amorphous In-Ga oxide (In:Ga = 1:1), O atom (neighbours Ga at 1.85 Å (which has 4 O), In at 2.10 Å (5 O), In at 2.18 Å (6 O); 3.98 Å from the defect) at an O vacancy (charge +2; the missing O was bonded to 3 Ga; nearest metals Ga at 2.0 Å, Ga at 2.2 Å, Ga at 2.3 Å, Ga at 3.2 Å and In at 3.5 Å), 1 eV broadening, energy scale calibrated to ZnO's measured peak / r2SCAN with half a core hole (remark: not checked against measurements; a learned potential made the glass) / O K-edge XAS peak cross-section (1st of 5 peaks) 0.85 Mb / X-ray absorption cross-section σ at the 2nd of 5 O K-edge peaks 0.90 Mb / O K-edge absorption cross section at the 3rd of 5 peaks 0.98 Mb / cross section at the 4th of 5 maxima in the O K-edge XANES 1.03 Mb / cross section at the 5th of 5 maxima in the O K-edge XANES 0.54 Mb
non-crystalline In-Zn oxide of metal composition In:Zn = 1:3, O atom (of a hydroxyl; neighbours Zn at 1.91 Å (which has 4 O), In at 2.16 Å (5 O), In at 2.17 Å (6 O); H at 1.073 Å; 1.07 Å from the defect) at interstitial H (charge +1; as a hydroxyl; nearest metals Zn at 2.4 Å, Zn at 2.5 Å, In at 2.6 Å, In at 2.7 Å and In at 2.7 Å), 1 eV broadening, energy scale calibrated to ZnO's measured peak / r2SCAN with half a core hole (remark: not checked against measurements; a learned potential made the glass) / O K-edge XAS peak cross-section (1st of 2 peaks) 0.77 Mb / X-ray absorption cross-section σ at the 2nd of 2 O K-edge peaks 1.51 Mb
non-crystalline In-Zn oxide of metal composition In:Zn = 5:1, O atom (neighbours In at 2.09 Å (which has 6 O), In at 2.09 Å (6 O), In at 2.13 Å (6 O)), defect-free, quenched sample 1, 1 eV broadening, energy scale calibrated to ZnO's measured peak / r2SCAN with half a core hole (remark: not checked against measurements; a learned potential made the glass) / O K-edge XAS peak cross-section (1st of 3 peaks) 0.94 Mb / X-ray absorption cross-section σ at the 2nd of 3 O K-edge peaks 1.01 Mb / O K-edge absorption cross section at the 3rd of 3 peaks 0.90 Mb
non-crystalline In-Ga oxide of metal composition In:Ga = 3:1, O atom (neighbours Ga at 1.85 Å (which has 4 O), In at 2.10 Å (6 O), In at 2.24 Å (6 O)), defect-free, quenched sample 5, 1 eV broadening, energy scale calibrated to ZnO's measured peak / r2SCAN with half a core hole (remark: not checked against measurements; a learned potential made the glass) / O K-edge XAS peak cross-section (1st of 4 peaks) 1.22 Mb / X-ray absorption cross-section σ at the 2nd of 4 O K-edge peaks 0.92 Mb / O K-edge absorption cross section at the 3rd of 4 peaks 0.76 Mb / cross section at the 4th of 4 maxima in the O K-edge XANES 0.36 Mb
non-crystalline Ga-Zn oxide of metal composition Ga:Zn = 1:5, O atom (neighbours Ga at 1.86 Å (which has 4 O), Zn at 2.00 Å (4 O), Zn at 2.01 Å (4 O), Zn at 2.16 Å (4 O)), defect-free, quenched sample 3, 1 eV broadening, energy scale calibrated to ZnO's measured peak / LAK with a full core hole on r2SCAN geometries (remark: not checked against measurements; a learned potential made the glass) / O K-edge XAS peak cross-section (1st of 3 peaks) 0.97 Mb / X-ray absorption cross-section σ at the 2nd of 3 O K-edge peaks 0.97 Mb / O K-edge absorption cross section at the 3rd of 3 peaks 0.53 Mb
non-crystalline In-Ga oxide of metal composition In:Ga = 2:1, O atom (neighbours Ga at 1.88 Å (which has 4 O), In at 2.27 Å (5 O), In at 2.28 Å (6 O), In at 2.30 Å (6 O)), defect-free, quenched sample 5, 1 eV broadening, energy scale calibrated to ZnO's measured peak / LAK with a full core hole on r2SCAN geometries (remark: not checked against measurements; a learned potential made the glass) / O K-edge XAS peak cross-section (1st of 2 peaks) 1.17 Mb / X-ray absorption cross-section σ at the 2nd of 2 O K-edge peaks 0.89 Mb
amorphous Ga2O3, O atom (neighbours Ga at 1.90 Å (which has 4 O), Ga at 1.94 Å (4 O), Ga at 1.98 Å (5 O); 1.47 Å from the defect) at an O vacancy (charge +2; the missing O was bonded to 4 Ga; nearest metals Ga at 2.1 Å, Ga at 2.1 Å, Ga at 2.3 Å, Ga at 2.4 Å and Ga at 3.1 Å), 1 eV broadening, energy scale calibrated to ZnO's measured peak / LAK with a full core hole on r2SCAN geometries (remark: not checked against measurements; a learned potential made the glass) / O K-edge XAS peak cross-section (1st of 3 peaks) 1.44 Mb / X-ray absorption cross-section σ at the 2nd of 3 O K-edge peaks 0.53 Mb / O K-edge absorption cross section at the 3rd of 3 peaks 0.64 Mb
non-crystalline Ga-Zn oxide of metal composition Ga:Zn = 1:1, O atom (neighbours Ga at 1.80 Å (which has 4 O), Zn at 1.91 Å (4 O), Zn at 1.91 Å (4 O); 3.32 Å from the defect) at an O vacancy (charge +2; the missing O was bonded to 1 Ga and 2 Zn; nearest metals Zn at 2.5 Å, Zn at 2.5 Å, Ga at 2.8 Å, Ga at 3.1 Å and Ga at 3.4 Å), 1 eV broadening, energy scale calibrated to ZnO's measured peak / LAK with a full core hole on r2SCAN geometries (remark: not checked against measurements; a learned potential made the glass; includes a lasting rearrangement of the glass) / O K-edge XAS peak cross-section (1st of 3 peaks) 1.16 Mb / X-ray absorption cross-section σ at the 2nd of 3 O K-edge peaks 0.82 Mb / O K-edge absorption cross section at the 3rd of 3 peaks 0.37 Mb
amorphous In2O3, O atom (neighbours In at 2.06 Å (which has 4 O), In at 2.10 Å (5 O), In at 2.21 Å (6 O); 2.65 Å from the defect) at an O vacancy (charge +2; the missing O was bonded to 3 In; nearest metals In at 2.1 Å, In at 2.2 Å, In at 2.5 Å, In at 3.4 Å and In at 3.8 Å), 1 eV broadening, energy scale calibrated to ZnO's measured peak / r2SCAN with a full core hole (remark: not checked against measurements; a learned potential made the glass) / O K-edge XAS peak cross-section (1st of 2 peaks) 0.96 Mb / X-ray absorption cross-section σ at the 2nd of 2 O K-edge peaks 0.60 Mb
amorphous In-Ga-Zn oxide (In:Ga:Zn = 3:2:1), O atom (neighbours Ga at 1.86 Å (which has 4 O), In at 2.11 Å (5 O), In at 2.20 Å (6 O)), defect-free, quenched sample 5, 1 eV broadening, energy scale calibrated to ZnO's measured peak / r2SCAN with a full core hole (remark: not checked against measurements; a learned potential made the glass) / O K-edge XAS peak cross-section (1st of 4 peaks) 1.16 Mb / X-ray absorption cross-section σ at the 2nd of 4 O K-edge peaks 0.90 Mb / O K-edge absorption cross section at the 3rd of 4 peaks 0.42 Mb / cross section at the 4th of 4 maxima in the O K-edge XANES 0.37 Mb
a-InGaZnO (In:Ga:Zn = 1:4:1), O atom (neighbours Ga at 1.85 Å (which has 4 O), Ga at 1.98 Å (5 O), In at 2.20 Å (6 O), Zn at 2.24 Å (5 O)), defect-free, quenched sample 3, 1 eV broadening, energy scale calibrated to ZnO's measured peak / LAK with a full core hole on r2SCAN geometries (remark: not checked against measurements; a learned potential made the glass) / O K-edge XAS peak cross-section (1st of 2 peaks) 1.47 Mb / X-ray absorption cross-section σ at the 2nd of 2 O K-edge peaks 0.34 Mb
non-crystalline Ga-Zn oxide of metal composition Ga:Zn = 2:1, O atom (neighbours Ga at 1.79 Å (which has 4 O), Ga at 1.82 Å (4 O), Zn at 2.10 Å (5 O); 3.01 Å from the defect) at an O vacancy (charge +2; the missing O was bonded to 3 Ga; nearest metals Ga at 2.0 Å, Ga at 2.5 Å, Ga at 3.1 Å, Ga at 3.5 Å and Ga at 3.5 Å), 1 eV broadening, energy scale calibrated to ZnO's measured peak / LAK with a full core hole on r2SCAN geometries (remark: not checked against measurements; a learned potential made the glass) / O K-edge XAS peak cross-section (1st of 3 peaks) 0.98 Mb / X-ray absorption cross-section σ at the 2nd of 3 O K-edge peaks 0.85 Mb / O K-edge absorption cross section at the 3rd of 3 peaks 0.34 Mb
non-crystalline Ga-Zn oxide of metal composition Ga:Zn = 5:1, O atom (neighbours Ga at 1.81 Å (which has 4 O), Ga at 1.96 Å (5 O), Ga at 2.00 Å (5 O)), defect-free, quenched sample 6, 1 eV broadening, energy scale calibrated to ZnO's measured peak / LAK with a full core hole on r2SCAN geometries (remark: not checked against measurements; a learned potential made the glass) / O K-edge XAS peak cross-section (1st of 3 peaks) 1.28 Mb / X-ray absorption cross-section σ at the 2nd of 3 O K-edge peaks 0.72 Mb / O K-edge absorption cross section at the 3rd of 3 peaks 0.45 Mb
a-InGaZnO (In:Ga:Zn = 2:1:3), O atom (neighbours Ga at 1.82 Å (which has 4 O), Zn at 1.96 Å (4 O), In at 2.12 Å (6 O)), defect-free, quenched sample 7, 1 eV broadening, energy scale calibrated to ZnO's measured peak / LAK with a full core hole on r2SCAN geometries (remark: not checked against measurements; a learned potential made the glass) / O K-edge XAS peak cross-section (1st of 4 peaks) 0.93 Mb / X-ray absorption cross-section σ at the 2nd of 4 O K-edge peaks 0.92 Mb / O K-edge absorption cross section at the 3rd of 4 peaks 0.51 Mb / cross section at the 4th of 4 maxima in the O K-edge XANES 0.42 Mb
a-InGaZnO (In:Ga:Zn = 1:3:2), O atom (of a hydroxyl; neighbours Ga at 1.91 Å (which has 4 O), Ga at 1.94 Å (5 O); H at 0.997 Å; 1.0 Å from the defect) at interstitial H (charge +1; as a hydroxyl; nearest metals Ga at 2.4 Å, Ga at 2.5 Å, Ga at 2.5 Å, Zn at 2.6 Å and In at 3.1 Å), 1 eV broadening, energy scale calibrated to ZnO's measured peak / LAK with a full core hole on r2SCAN geometries (remark: not checked against measurements; a learned potential made the glass) / O K-edge XAS cross section at the maximum of the sole peak 1.49 Mb
amorphous In-Ga-Zn oxide (In:Ga:Zn = 2:3:1), O atom (neighbours Ga at 1.90 Å (which has 5 O), Ga at 2.01 Å (5 O), In at 2.17 Å (6 O), Ga at 2.19 Å (5 O); 2.4 Å from the defect) at an O vacancy (charge +2; the missing O was bonded to 1 In and 2 Ga; nearest metals In at 2.1 Å, Ga at 2.3 Å, Ga at 2.5 Å, Ga at 2.6 Å and Ga at 3.5 Å), 1 eV broadening, energy scale calibrated to ZnO's measured peak / LAK with a full core hole on r2SCAN geometries (remark: not checked against measurements; a learned potential made the glass) / O K-edge XAS peak cross-section (1st of 2 peaks) 1.33 Mb / X-ray absorption cross-section σ at the 2nd of 2 O K-edge peaks 0.84 Mb
a-InGaZnO (In:Ga:Zn = 3:1:2), O atom (of a hydroxyl; neighbours Zn at 1.88 Å (which has 4 O), Zn at 1.97 Å (5 O); H at 0.972 Å; 0.97 Å from the defect) at interstitial H (charge +1; as a hydroxyl; nearest metals Zn at 2.3 Å, Zn at 2.5 Å, Zn at 2.8 Å, Ga at 3.1 Å and Zn at 3.1 Å), 1 eV broadening, energy scale calibrated to ZnO's measured peak / LAK with a full core hole on r2SCAN geometries (remark: not checked against measurements; a learned potential made the glass) / O K-edge XAS cross section at the maximum of the sole peak 1.56 Mb
reduced-density amorphous InGaZnO4 (ρ = 5.53 g cm⁻³), O atom (neighbours Ga at 1.89 Å (which has 5 O), Zn at 2.02 Å (4 O), In at 2.04 Å (5 O)), defect-free, quenched sample 7, 1 eV broadening, energy scale calibrated to ZnO's measured peak / r2SCAN with half a core hole (remark: not checked against measurements; a learned potential made the glass) / O K-edge XAS peak cross-section (1st of 3 peaks) 1.08 Mb / X-ray absorption cross-section σ at the 2nd of 3 O K-edge peaks 0.79 Mb / O K-edge absorption cross section at the 3rd of 3 peaks 0.82 Mb
a-InGaZnO (In:Ga:Zn = 1:1:4), O atom (neighbours Ga at 1.82 Å (which has 5 O), Zn at 1.91 Å (4 O), In at 2.10 Å (6 O)), defect-free, quenched sample 6, 1 eV broadening, energy scale calibrated to ZnO's measured peak / r2SCAN with a full core hole (remark: not checked against measurements; a learned potential made the glass) / O K-edge XAS peak cross-section (1st of 3 peaks) 0.99 Mb / X-ray absorption cross-section σ at the 2nd of 3 O K-edge peaks 0.74 Mb / O K-edge absorption cross section at the 3rd of 3 peaks 0.44 Mb
a-InGaZnO (In:Ga:Zn = 10:1:1), O atom (neighbours In at 2.15 Å (which has 5 O), In at 2.15 Å (5 O), In at 2.16 Å (5 O), In at 2.26 Å (6 O)), defect-free, quenched sample 5, 1 eV broadening, energy scale calibrated to ZnO's measured peak / r2SCAN with a full core hole (remark: not checked against measurements; a learned potential made the glass) / O K-edge XAS peak cross-section (1st of 2 peaks) 1.19 Mb / X-ray absorption cross-section σ at the 2nd of 2 O K-edge peaks 0.69 Mb
non-crystalline In-Ga oxide of metal composition In:Ga = 1:2, O atom (neighbours Ga at 2.02 Å (which has 4 O), In at 2.10 Å (5 O), Ga at 2.20 Å (5 O), In at 2.23 Å (5 O); 2.4 Å from the defect) at an O vacancy (charge 0; the missing O was bonded to 3 In and 1 Ga; nearest metals Ga at 1.8 Å, In at 2.0 Å, In at 2.0 Å, In at 2.8 Å and In at 3.6 Å), 1 eV broadening, energy scale calibrated to ZnO's measured peak / r2SCAN with half a core hole (remark: not checked against measurements; a learned potential made the glass) / O K-edge XAS peak cross-section (1st of 3 peaks) 1.39 Mb / X-ray absorption cross-section σ at the 2nd of 3 O K-edge peaks 0.81 Mb / O K-edge absorption cross section at the 3rd of 3 peaks 0.47 Mb
non-crystalline In-Zn oxide of metal composition In:Zn = 2:1, mean spectrum of 8 random O atoms, defect-free, quenched sample 6, 1 eV broadening, energy scale calibrated to ZnO's measured peak / r2SCAN with half a core hole (remark: not checked against measurements; a learned potential made the glass) / O K-edge XAS peak cross-section (1st of 2 peaks) 0.99 Mb / X-ray absorption cross-section σ at the 2nd of 2 O K-edge peaks 0.91 Mb
a-InGaZnO (In:Ga:Zn = 5:1:6), O atom (neighbours Zn at 2.01 Å (which has 4 O), In at 2.09 Å (4 O), In at 2.24 Å (5 O), In at 2.28 Å (6 O); 2.61 Å from the defect) at an O vacancy (charge 0; the missing O was bonded to 3 In and 1 Zn; nearest metals Zn at 1.6 Å, In at 2.1 Å, In at 2.3 Å, In at 2.8 Å and In at 2.9 Å), 1 eV broadening, energy scale calibrated to ZnO's measured peak / r2SCAN with half a core hole (remark: not checked against measurements; a learned potential made the glass) / O K-edge XAS peak cross-section (1st of 4 peaks) 1.20 Mb / X-ray absorption cross-section σ at the 2nd of 4 O K-edge peaks 0.56 Mb / O K-edge absorption cross section at the 3rd of 4 peaks 0.51 Mb / cross section at the 4th of 4 maxima in the O K-edge XANES 0.45 Mb
a-InGaZnO (In:Ga:Zn = 1:1:2), O atom (neighbours Zn at 1.89 Å (which has 4 O), Zn at 1.91 Å (4 O), In at 2.03 Å (6 O)), defect-free, quenched sample 5, 1 eV broadening, energy scale calibrated to ZnO's measured peak / r2SCAN with a full core hole (remark: not checked against measurements; a learned potential made the glass) / O K-edge XAS peak cross-section (1st of 5 peaks) 1.04 Mb / X-ray absorption cross-section σ at the 2nd of 5 O K-edge peaks 0.71 Mb / O K-edge absorption cross section at the 3rd of 5 peaks 0.72 Mb / cross section at the 4th of 5 maxima in the O K-edge XANES 0.52 Mb / cross section at the 5th of 5 maxima in the O K-edge XANES 0.45 Mb
non-crystalline In-Zn oxide of metal composition In:Zn = 1:1, O atom (neighbours Zn at 1.92 Å (which has 4 O), In at 2.08 Å (5 O), In at 2.10 Å (6 O), Zn at 2.41 Å (5 O)), defect-free, quenched sample 6, rearranged to a lower form, 1 eV broadening, energy scale calibrated to ZnO's measured peak / r2SCAN with half a core hole (remark: not checked against measurements; a learned potential made the glass) / O K-edge XAS peak cross-section (1st of 3 peaks) 1.14 Mb / X-ray absorption cross-section σ at the 2nd of 3 O K-edge peaks 0.77 Mb / O K-edge absorption cross section at the 3rd of 3 peaks 0.46 Mb
amorphous In-Zn oxide (In:Zn = 1:2), O atom (neighbours Zn at 1.93 Å (which has 4 O), Zn at 1.94 Å (4 O), Zn at 2.01 Å (5 O), Zn at 2.46 Å (4 O)), defect-free, quenched sample 7, rearranged to a lower form, 1 eV broadening, energy scale calibrated to ZnO's measured peak / LAK with a full core hole on r2SCAN geometries (remark: not checked against measurements; a learned potential made the glass) / O K-edge XAS peak cross-section (1st of 2 peaks) 1.05 Mb / X-ray absorption cross-section σ at the 2nd of 2 O K-edge peaks 0.56 Mb
a-InGaZnO (In:Ga:Zn = 1:3:6), O atom (neighbours Zn at 2.03 Å (which has 4 O), Zn at 2.03 Å (4 O), In at 2.16 Å (6 O), In at 2.16 Å (5 O)), defect-free, quenched sample 6, 1 eV broadening, energy scale calibrated to ZnO's measured peak / LAK with a full core hole on r2SCAN geometries (remark: not checked against measurements; a learned potential made the glass) / O K-edge XAS peak cross-section (1st of 3 peaks) 1.16 Mb / X-ray absorption cross-section σ at the 2nd of 3 O K-edge peaks 0.87 Mb / O K-edge absorption cross section at the 3rd of 3 peaks 0.31 Mb